Simulation summary

HfO2 in Pca21, Si on Hf's site next to Ta on Hf's site, charge -2, spin 1/2, about C1 symmetry, nucleus: Hf with 7 O at 2.05 to 2.30 Å, 3.47 Å from the atom with the most spin | HSE06 (remark: hardly checked against measurements for such a metal; the electron may be partly the host's own; the isotropic part lacks core polarization) | smallest-magnitude principal value of the ¹⁷⁷Hf hyperfine tensor 11.0 MHz | principal component of A(¹⁷⁷Hf) with the second-largest magnitude 11.6 MHz | ¹⁷⁷Hf principal hyperfine coupling constant (largest in magnitude) 12.1 MHz
ZrHfO4 in Pc, No. 7, Ga–La complex (Ga_Hf–La_Hf), polar orthorhombic phase, Hf and Zr in alternate (001) planes, charge -1, spin 1/2, about C1 symmetry, nucleus: Hf with 7 O at 2.07 to 2.19 Å, 2.13 Å from the atom with the most spin | HSE06 (remark: this charge is never the stable one; the isotropic part lacks core polarization) | smallest-magnitude principal value of the ¹⁷⁷Hf hyperfine tensor -11.3 MHz | principal component of A(¹⁷⁷Hf) with the second-largest magnitude -11.6 MHz | ¹⁷⁷Hf principal hyperfine coupling constant (largest in magnitude) -12.6 MHz